Formula  Space group  Functional  Result
A-site-ordered perovskite EuCu3Fe4O12  -  r²SCAN+U  avg. Bader vol. (Eu) 13.9 Å3; avg. Bader vol. (Cu) 9.1 Å3; avg. Bader vol. (Fe) 7.3 Å3; avg. Bader vol. (O) 11.0 Å3
RbBeCrTe3  Cmcm  r²SCAN+rVV10  avg. Bader vol. (Rb) 28.4 Å3; avg. Bader vol. (Be) 3.1 Å3; avg. Bader vol. (Cr) 12.4 Å3; avg. Bader vol. (Te) 42.6 Å3
triclinic Na1 P2 Se6 Y1  P-1  r²SCAN+rVV10  avg. Bader vol. (Na) 10.3 Å3; avg. Bader vol. (Y) 15.5 Å3; avg. Bader vol. (P) 14.4 Å3; avg. Bader vol. (Se) 32.6 Å3
monoclinic Ag2 Cr2 O7  C2/m  r²SCAN  avg. Bader vol. (Ag) 18.2 Å3; avg. Bader vol. (Cr) 7.3 Å3; avg. Bader vol. (O) 15.3 Å3
tetragonal Al2 Fe5 Ga1  I4/mmm  r²SCAN  avg. Bader vol. (Fe) 14.1 Å3; avg. Bader vol. (Ga) 13.5 Å3; avg. Bader vol. (Al) 8.1 Å3
triclinic K2 S1 Sb2 Te3  P1  r²SCAN+rVV10  avg. Bader vol. (K) 22.3 Å3; avg. Bader vol. (Sb) 29.6 Å3; avg. Bader vol. (Te) 48.0 Å3; avg. Bader vol. (S) 35.7 Å3
Ga2O3  Ia-3  r²SCAN  avg. Bader vol. (Ga) 7.3 Å3; avg. Bader vol. (O) 11.7 Å3
tetragonal Hf1 Ir2 La1 Nb1  I-4m2  r²SCAN  avg. Bader vol. (La) 22.4 Å3; avg. Bader vol. (Hf) 14.6 Å3; avg. Bader vol. (Nb) 16.0 Å3; avg. Bader vol. (Ir) 28.0 Å3
monoclinic Br3 Cu1 K1 Na1  P21/m  r²SCAN+rVV10  avg. Bader vol. (K) 20.9 Å3; avg. Bader vol. (Na) 9.3 Å3; avg. Bader vol. (Cu) 14.4 Å3; avg. Bader vol. (Br) 38.7 Å3
Sr4RhCu3  Pmm2  r²SCAN  avg. Bader vol. (Sr) 22.9 Å3; avg. Bader vol. (Rh) 35.5 Å3; avg. Bader vol. (Cu) 31.0 Å3
orthorhombic B2 Fe1 Nb2  Cmmm  r²SCAN  avg. Bader vol. (Nb) 12.8 Å3; avg. Bader vol. (Fe) 13.7 Å3; avg. Bader vol. (B) 9.2 Å3
tetragonal F5 Mn1 Rb2  P4/mmm  r²SCAN+U  avg. Bader vol. (Rb) 25.6 Å3; avg. Bader vol. (Mn) 7.4 Å3; avg. Bader vol. (F) 15.6 Å3
orthorhombic Ni3 Y2  Cmce  r²SCAN  avg. Bader vol. (Y) 15.8 Å3; avg. Bader vol. (Ni) 18.3 Å3
orthorhombic Cu1 Ir1 Zn2  Cmmm  r²SCAN  avg. Bader vol. (Ir) 18.6 Å3; avg. Bader vol. (Cu) 12.2 Å3; avg. Bader vol. (Zn) 10.8 Å3
tetragonal Ag1 Ir1 N1 Sr2  P4/mmm  r²SCAN  avg. Bader vol. (Sr) 18.9 Å3; avg. Bader vol. (Ir) 28.4 Å3; avg. Bader vol. (Ag) 33.0 Å3; avg. Bader vol. (N) 12.5 Å3
trigonal Cs2 F6 Nb1  P-3m1  r²SCAN  avg. Bader vol. (Cs) 33.6 Å3; avg. Bader vol. (Nb) 10.8 Å3; avg. Bader vol. (F) 15.9 Å3
monoclinic Ge3 Ru1 Sc3  C2/m  r²SCAN  avg. Bader vol. (Sc) 12.0 Å3; avg. Bader vol. (Ru) 21.1 Å3; avg. Bader vol. (Ge) 23.8 Å3
monoclinic Au5 Bi2 Ge2  C2/m  r²SCAN  avg. Bader vol. (Au) 23.7 Å3; avg. Bader vol. (Ge) 17.8 Å3; avg. Bader vol. (Bi) 30.1 Å3
monoclinic C4H4CdCl2N6  C2/c  r²SCAN+rVV10  avg. Bader vol. (Cd) 15.4 Å3; avg. Bader vol. (C) 8.9 Å3; avg. Bader vol. (N) 13.3 Å3; avg. Bader vol. (H) 5.3 Å3; avg. Bader vol. (Cl) 32.1 Å3
orthorhombic Ga2 O9 Y4  Pbcn  r²SCAN  avg. Bader vol. (Y) 12.9 Å3; avg. Bader vol. (Ga) 8.4 Å3; avg. Bader vol. (O) 15.2 Å3
rhombohedral B1 Pt6 Y2  R-3m  r²SCAN  avg. Bader vol. (Y) 12.8 Å3; avg. Bader vol. (Pt) 19.3 Å3; avg. Bader vol. (B) 5.7 Å3
monoclinic O8 Ta2 Te1  C2/m  r²SCAN  avg. Bader vol. (Ta) 10.7 Å3; avg. Bader vol. (Te) 8.0 Å3; avg. Bader vol. (O) 16.2 Å3
tetragonal Al4 Co3 Ru1  P4/mmm  r²SCAN  avg. Bader vol. (Co) 17.8 Å3; avg. Bader vol. (Ru) 21.5 Å3; avg. Bader vol. (Al) 5.1 Å3
tetragonal C28H32ClCuN8S4  I-4  r²SCAN+rVV10  avg. Bader vol. (N) 15.9 Å3; avg. Bader vol. (H) 5.5 Å3; avg. Bader vol. (Cu) 12.8 Å3; avg. Bader vol. (C) 11.1 Å3; avg. Bader vol. (S) 31.1 Å3; avg. Bader vol. (Cl) 33.4 Å3
tetragonal Mg3 Pd1 Pt2  P4/mmm  r²SCAN  avg. Bader vol. (Mg) 5.2 Å3; avg. Bader vol. (Pd) 24.9 Å3; avg. Bader vol. (Pt) 26.2 Å3
tetragonal Cr2 Ru1 Ta3  P4/mmm  r²SCAN  avg. Bader vol. (Ta) 15.2 Å3; avg. Bader vol. (Cr) 13.1 Å3; avg. Bader vol. (Ru) 18.3 Å3
monoclinic Cl12 Fe1 Mg5  C2/m  r²SCAN+U+rVV10  avg. Bader vol. (Mg) 5.4 Å3; avg. Bader vol. (Fe) 10.8 Å3; avg. Bader vol. (Cl) 29.8 Å3
tetragonal Hf4 Ta1 Zn3  P4/mmm  r²SCAN  avg. Bader vol. (Hf) 16.7 Å3; avg. Bader vol. (Ta) 23.3 Å3; avg. Bader vol. (Zn) 19.1 Å3
hexagonal Al2 Hf1 Pt4 Sc1  P-6m2  r²SCAN  avg. Bader vol. (Sc) 10.3 Å3; avg. Bader vol. (Hf) 13.0 Å3; avg. Bader vol. (Pt) 24.9 Å3; avg. Bader vol. (Al) 6.3 Å3
hexagonal Al5 Ba5 Pb1  P-6m2  r²SCAN  avg. Bader vol. (Ba) 31.2 Å3; avg. Bader vol. (Al) 28.6 Å3; avg. Bader vol. (Pb) 61.6 Å3
hexagonal H1 Sb1 Zr1  P-6m2  r²SCAN  avg. Bader vol. (Zr) 14.1 Å3; avg. Bader vol. (Sb) 28.4 Å3; avg. Bader vol. (H) 6.7 Å3
orthorhombic In6 Ni6 Sc1  Immm  r²SCAN  avg. Bader vol. (Sc) 12.1 Å3; avg. Bader vol. (Ni) 13.8 Å3; avg. Bader vol. (In) 18.8 Å3